First-principles data

At the GGA-PBE level, Mg2GeCo3O6 (#156) (in the Mg2CdCo3O6 lattice) shows an avg. NN distance rNN of 2.142 angstrom and a mean distance between the germanium site and the 6 closest atoms of 2.350 angstrom.
According to GGA-PBEsol, TiHfPb2O6 (#25) has a formation energy from the elements of -2.51 eV/atom.
According to MACE-MPA-0 (machine-learned potential), Nb3TaCO3 (#160) has an elastic tensor component C44 of 47.84 GPa.
According to r2SCAN+rVV10, CuSn2ZnO4 (P4mm) has a formation energy from the elements of -1.17 eV/atom.
At the LDA level, MoNbTa2Se8 (#156) (remark: doubtful: it includes the strain energy of another functional's geometry) shows a formation energy from the elements of -0.80 eV/atom.
According to r²SCAN, SnTi2Ba3O9 (#65) (uniaxial strain ε = -1.2% along [100]) (remark: doubtful) has a directional harmonic mean hole mass ⟨1/mh*⟩⁻¹ of 1.201 m_0.
According to MACE-MPA-0 (machine-learned potential), ZrSc2N2S2 (#187) (in the In2ZrN2S2 lattice) has a minimum optical phonon frequency ω_min at the Γ point (imaginary modes negative) of -152.6 cm⁻¹.
According to LDA, Hf2ZrNbO8 (Pmm2) (+2.4% biaxial strain in the (010) plane, other dimensions held) has a strain energy per atom of 16.31 meV per atom and a mean in-plane stress (negative in compression) of 10.02 GPa.